compound  space group  case  theory  number of H atoms inserted per formula unit
LiCd2InS4  P2/m, #10  element: H  the filling of voids (a learned potential's choice of filling)  2